Formula & Case & Method & Remark & Defect-induced shift of the same atom's O K-edge onset [eV] & Defect-induced shift of the same atom's O K-edge absorption centroid [eV] \\
\hline
amorphous InGaZnO4 & O atom (neighbours Ga at 1.90 Å (which has 4 O), In at 2.13 Å (5 O), In at 2.14 Å (5 O); 2.67 Å from the defect) at an O vacancy (charge 0; the missing O was bonded to 1 In, 1 Ga and 1 Zn; nearest metals In at 1.8 Å, Zn at 1.9 Å, Ga at 2.3 Å, In at 2.9 Å and In at 3.5 Å) & LAK with a full core hole on r2SCAN geometries & such values missed their lab check; a learned potential made the glass & 0.17 & -0.06 \\